First-principles data

| Compound | Symmetry | Theory | net magnetization [Bohr magnetons per atom] |
|---|---|---|---|
| Fe2NiSn | P4/mmm | LDA+SOC | 1.2 |